First-principles data

1. alpha-quartz silica, carbon–magnesium complex (C_Si–Mg_Si), minimum-energy configuration at every charge state: r²SCAN (remark: depends on the cell's size; not checked against measurements) pressure coefficient of the transition level's height above the valence band (0/-1) 88 meV/GPa, pressure coefficient of the transition level's depth below the conduction band (0/-1) 5 meV/GPa
2. rhombohedral LaAlO3 (R-3c), N on O's site next to a vacancy of Al, in its lowest form at each charge: r²SCAN (remark: rough, as the host's stress is far from linear; the pair may not be bound; not checked against measurements) pressure coefficient of the transition level's height above the valence band (+1/-3) 9 meV/GPa, pressure coefficient of the transition level's depth below the conduction band (+1/-3) -15 meV/GPa